According to r2SCAN+rVV10, polar orthorhombic (Pca21) Hf0.5Zr0.5O2 with La on 6.25% of the cation sites and compensating vacancies on 1.56% of the O sites ((001) film at -3% biaxial strain, one quasi-random Hf15Zr15La2O63 cell) (remark: not checked against measurements) has a lattice constant a of 5.123 Å, a lattice constant b of 4.914 Å and a lattice constant c of 5.223 Å.
According to DD-r2SCAN, the point defect Se(O) in bixbyite indium sesquioxide (minimum-energy configuration at every charge state) (remark: not checked against measurements) has a transition level above valence band (+2/0) of 2.11 eV, a pressure coefficient of the transition level's height above the valence band (+2/0) of 0 meV/GPa and a pressure coefficient of the transition level's depth below the conduction band (+2/0) of 36 meV/GPa.
At the rev-vdW-DF2//r2SCAN+rVV10 level, the reaction Hf* + 4 F* + H2(g) → Hf vacancy + HfHF3(g) + HF(g) at a top Hf atom (originally bonded to 6 F) on HfF4(100) slab (in-plane supercell area: 1.52 nm2) (remark: r2SCAN+rVV10 missed its lab check on which materials etch) shows an overall reaction energy per atom removed of 4.77 eV.
According to LC-ωPBE-D3(BJ)/SMD//B3LYP-D4, the aqueous cleavage of the Si-O bond of Si(OSiH3)2(OCH3)-OSiH3 (a cluster model of SiO2) by water (helped by H3PO4) (3 further explicit waters, etchant at 1 mol/L, an alternative to the lowest path found, associative path) (remark: this method missed its lab check) has a Gibbs energy barrier at 25 °C (largest rise from the reactants or any minimum reached first) of 115.8 kJ/mol.
At the transition-state theory on optB88-vdW//r2SCAN+rVV10 level, the reaction Ru(chd)(CO)3 → Ru(chd)(CO)2* + CO* (Ru(chd)(CO)3 = tricarbonyl(1,3-cyclohexadiene)ruthenium) on clean TiN(100) surface (1.16 nm² supercell, gas pressure 10 Pa) (remark: r2SCAN+rVV10 missed its lab check on sticking probabilities) shows a Arrhenius activation energy of the reaction from the adsorbed state (250 °C) of 0.58 eV, a log10 of the rate constant of the reaction from the adsorbed state in s⁻¹ (250 °C) of 8.1, a log10 of the reverse rate constant in s⁻¹ (250 °C) of 6.4 and a log10 of the forward rate per site in s⁻¹, ignoring the reverse reaction (250 °C) of 3.9.
At the r2SCAN meta-GGA level, the perfect 60° dislocation in carborundum (SiC) (#216) (Burgers vector 1/2⟨110⟩, line along ⟨110⟩, glide plane (111), core structure: Si core: glide set, with a 5/7 ring and its core atoms paired along the line; C core: glide set, with a 5/7 ring and a single period, dipole array with cores 15 Å apart) (remark: not checked against measurements) shows a shortest Si-C bond (at the C core) of 1.81 Å, a longest Si-C bond (at the C core) of 2.04 Å and a C-C bond length (at the C core) of 1.48 Å.
According to HSE06 ΔSCF on r2SCAN+rVV10 geometries, a Cl atom (bonded to Mo, and to Zr of the surface; accepting an H bond from O) of intact adsorbed MoO2Cl2 on OH-terminated m-ZrO2(-111) (4.5 bridging OH nm⁻²) (adsorbed at a surface density of 0.75 × 10¹⁴ per cm²) (remark: not checked against measurements; a bond of the surface opens) has a core-level Cl 2p3/2 binding-energy shift (relative to Cl bonded to Mo in gaseous MoO2Cl2) of -3.51 eV.
According to r2SCAN+rVV10, H/Mo(110) (single adatom) has a distance to the nearest Mo atom (at its lowest site) of 1.93 Å, a height above the clean surface's outermost atom (at its lowest site) of 1.12 Å, a Bader charge (at its lowest site) of -0.50 e and a magnitude of its Hirshfeld spin moment (at its lowest site) of 0.00 μB.
At the r2SCAN+rVV10 level, (3-dimethylaminopropyl)dimethylindium adsorbed on hydroxylated α-Al2O3(0001), with 15.3 bridging OH per nm² (molecular adsorption, coverage 0.73 nm⁻²) (remark: not checked against measurements) shows an adsorption energy (negative if bound) of -0.83 eV.
At the rev-vdW-DF2 level, RuO2* → RuO* + O* on Ru(0001) precovered with 15.7 Si/nm² (periodic surface cell of 1.02 square nanometres) (remark: this method puts whole depositions too far uphill; the layer is metastable) shows a reaction energy (each species adsorbed separately) of -0.38 eV.
At the CCSD(T)//ωB97X-D3(BJ) level, the gas-phase dissociative ionization e⁻ + HfCpCl → HfCp⁺ + Cl + 2 e⁻ (remark: not checked against measurements; a ground state's spin is unsure) shows a thermochemical threshold energy at 0 K of 11.48 eV.
According to LC-ωPBE-D3(BJ)/SMD//B3LYP-D4, HCl attack on Ge(OH)3-OH in water with cleavage of the Ge-O bond (reactants plus 3 explicit H2O, preformed etchant complex conc. 1 M, associative mechanism) (remark: this method missed its lab check) has a Gibbs energy of the reactant complex relative to the separated reactants (25 °C) of 13.2 kJ/mol, a Gibbs energy of the first transition state relative to the separated reactants (Ge-Cl forms, 25 °C) of 31.2 kJ/mol, a Gibbs energy of the first intermediate relative to the separated reactants (adduct, 25 °C) of 24.1 kJ/mol, a Gibbs energy of the second intermediate relative to the separated reactants (adduct, 25 °C) of 9.1 kJ/mol, a Gibbs energy of the third transition state relative to the separated reactants (Ge-O breaks, 25 °C) of 24.9 kJ/mol and a Gibbs energy of the product complex relative to the separated reactants (25 °C) of 6.5 kJ/mol.
According to r2SCAN+rVV10, InEt3 adsorbed on bare wurtzite ZnO(10-10) (coverage 0.75 per nm², reacted: split into InC4H10 (on O) and C2H5 (on Zn), 1 In-C bond opened) (remark: not checked against measurements; other products may be lower) has a reactive adsorption energy from the gas (negative if exothermic) of -2.53 eV.
According to r2SCAN+rVV10, layered hexagonal (held flat) AlN with Sc on 33.3% of the cation sites (clamped to the wurtzite phase's (0001) plane at -3% biaxial strain, one quasi-random Al32Sc16N48 cell) has a volume per cation site of 20.15 Å³, a c/a ratio of 1.470 and a mean in-plane stress (positive if tensile) of -47.5 GPa.
According to DFT (PBEsol), zinc blende Al0.83Sc0.17N with Ga on 33.3% of the cation sites (stress-free, one quasi-random Al24Ga16Sc8N48 cell) (remark: the same calculation in HSE06 missed its lab check) has a calculated band gap (counting any defect levels) of 3.1 eV.
At the HSE06 on r2SCAN geometries level, an O atom (bonded to 3 Ga; 3.39 Å from the defect) at interstitial H (charge -1; as a hydroxyl; nearest metals Ga at 2.4 Å, In at 2.6 Å, In at 2.7 Å, In at 3.2 Å and In at 3.2 Å) in amorphous In-Ga-Zn-O (In:Ga:Zn = 2:2:1) (remark: such values missed their lab check; a learned potential made the glass; metals trap two of the electrons, and in HSE06 such forms are almost never as stable as charge +1; includes a lasting rearrangement of the glass) shows a quadrupole coupling C_Q of ¹⁷O of 6.08 MHz.
At the ωB97X-D3(BJ) level, gaseous SiHF2I⁺ (doublet, cation of: difluoroiodosilane) shows a Hirshfeld charge on the Si atom of 0.64 e, a Hirshfeld charge on the H atom of 0.01 e, a Hirshfeld charge on each F atom of -0.13 e, a Hirshfeld charge on the I atom of 0.61 e, a Hirshfeld spin population on the Si atom of 0.02 and a Hirshfeld spin population on the H atom of 0.00.
According to rev-vdW-DF2, CHCHCHCCHCHC adsorbed on the Rh (211) facet (remark: this method missed its lab check) has a formation energy (against CH4(g) and H2(g)) of 5.85 eV.
According to HSE06-D3//r2SCAN+rVV10, AlMe3 adsorbate on Si(100)-(2×1) with every dimer atom carrying one Br (coverage 0.85 per nm², reacted: split into AlC2H6Br (with Br from the surface, unbound) and CH3 (on Si), 1 Al-C bond opened) (remark: not checked against measurements; counts from the monomer, though the vapour can be largely dimers; other products may be lower) has a reactive adsorption energy from the gas (negative if exothermic) of -1.49 eV.
At the ωB97M-V//ωB97X-D3(BJ) level, the gas-phase dissociative ionization e⁻ + SnCl3(NEt2) → SnCl3⁺ + NEt2 + 2 e⁻ (remark: not checked against measurements) shows a thermochemical threshold energy at 0 K of 11.20 eV.
At the r2SCAN+rVV10 level, LaScO3 in its perovskite form ((001) epilayer, 0% equibiaxial strain, Pnma) (remark: not checked against measurements) shows a strain energy relative to the stress-free cell of 0.2 meV per formula unit and a mean in-plane stress (positive if tensile) of 0.1 GPa.
At the r2SCAN+rVV10 level, a tetragonal BaTiO3(001) thin film (space group P4mm) with silver (001) top and bottom electrodes shorted together (17 cation planes thick, ending in BaO, fcc Ag strained to fit the film, abrupt single-domain model) (remark: not checked against measurements) shows a lower principal strain of the electrode to fit the film (positive if tensile) of -2.9 % and a higher principal strain of the electrode to fit the film (positive if tensile) of -2.9 %.
According to HSE06 on r2SCAN geometries, an O atom (bonded to 1 In and 3 Zn; 3.50 Å from the defect) at interstitial H (charge -1; as a hydroxyl; nearest metals Ga at 2.4 Å, In at 2.7 Å, In at 2.8 Å, Zn at 3.0 Å and In at 3.0 Å) in amorphous In-Ga-Zn-O (In:Ga:Zn = 1:1:2) (remark: such values missed their lab check; a learned potential made the glass; it may ionize in a larger cell; metals trap two of the electrons, and in HSE06 such forms are almost never as stable as charge +1; includes a lasting rearrangement of the glass) has a quadrupole coupling C_Q of ¹⁷O of 1.62 MHz.
At the rev-vdW-DF2 level, CN(ads) → C(ads) + N(ads) on CoSi(100) with Co/Si termination shows a C-N distance in the transition state (breaking bond) of 2.03 Å, a magnitude of the transition state's imaginary frequency (rigid slab) of 361 cm-1, a net Bader charge on the adsorbate in the transition state of -2.37 e and a zero-point correction to the forward barrier of -0.07 eV.
At the r2SCAN+rVV10 level, FE HfO2(001) (Pca2_1) between Si-terminated MoSi2(001) plates with no voltage across them (8 cation planes thick, tetragonal MoSi2 strained to fit the film, abrupt single-domain model, polarization counted from cubic fluorite) (remark: not checked against measurements) shows an out-of-plane polarization in the film's middle as a share of the bulk's of 114 %.
According to r2SCAN-D4//ωB97X-D3(BJ), the gas-phase reaction Ru(C2H5)Cp(CO) + cyclo[NHSiH2NHSiH2] → RuH(cyclo[NSiH2NHSiH2])(C2H5)Cp(CO) (second reactant: a molecular model of a silazane ring of two Si; surface modeled: silicon nitride) (remark: not checked against measurements; a structure keeps a stray imaginary mode) has an activation enthalpy at 298 K (from separated reactants, singlet path) of 54.4 kJ/mol.
According to a mean-field microkinetic model on rev-vdW-DF2 (worse than guessing on published processes), thermal atomic layer deposition of iridium on the Ir(111) surface from CpIr(η4-C4H6) followed by CH3CH(CH3)OH (doses: 10 Pa for 2 s then 100 Pa for 10 s, with 5 s purges) (remark: this model missed its lab check; the model has no sink for the precursor's carbon, so any that stays limits growth; no growth of Ir, with solid C favoured; that may be false, as this functional puts deposition too far uphill) has a net Ir growth per cycle (200 °C) of 0.00 atoms/nm², a net Ir growth per cycle (300 °C) of 0.00 atoms/nm² and a net Ir growth per cycle (400 °C) of 0.00 atoms/nm².
At the ωB97M-V//ωB97X-D3(BJ) level, gaseous SnH(OMe)2 (name: hydridodimethoxotin) (remark: not checked against measurements) shows a vertical ionization energy of 8.37 eV, an adiabatic ionization energy of 7.35 eV, a vertical electron affinity of 1.81 eV, an adiabatic electron affinity of 2.59 eV and an anion vertical detachment energy of 3.22 eV.
According to TASK, an O-vacancy defect with H and F added, near the a-Al2O3/a-InGaZnO4 heterointerface (0.7 angstroms inside the InGaZnO4 (amorphous) from interface 2) (remark: one site in one model; shallow levels aren't counted) has a stable charge across the gap of amorphous InGaZnO4 of 2 e.
According to r2SCAN+rVV10, polar o-Hf0.25Zr0.75O2 with 3.12% of the cations replaced by Ce (unstressed, one Zr24Hf7CeO64 special quasi-random structure, single-domain, long axis labelled 1, positive 3 along the polarization relative to the fluorite parent phase) (remark: not checked against measurements) has a piezoelectric constant e33 of -1.68 C/m², a piezoelectric constant e31 of -1.64 C/m², a piezoelectric constant e32 of -1.81 C/m², a piezoelectric constant e15 of -0.23 C/m² and a piezoelectric constant e24 of 0.70 C/m².
At the DFT (PBEsol) level, randomly placed B atoms on Si sites in tungsten silicide (WSi2) (#139) (concentration 5% on the silicon sublattice, 3.2 per 100 sites overall) shows a typical distance from B to the nearest B of 5.11 Å, a typical distance from B to the nearest W of 2.49 Å, a typical distance from B to the nearest Si of 2.42 Å, a typical distance from W to the nearest W of 3.18 Å, a typical distance from W to the nearest Si of 2.59 Å and a typical distance from Si to the nearest Si of 2.59 Å.
According to r2SCAN+rVV10, Ta adatom on free-standing 1L 1H-WS2 with one top-face S atom exchanged for O (adsorbed from above) has a Bader charge of Ta of 1.36 e, a Hirshfeld moment of Ta of 0.74 μB, a net spin moment of 1 μB, a shortest Ta-O distance of 1.85 Å, a shortest Ta-S distance of 2.42 Å and a shortest Ta-W distance of 2.56 Å.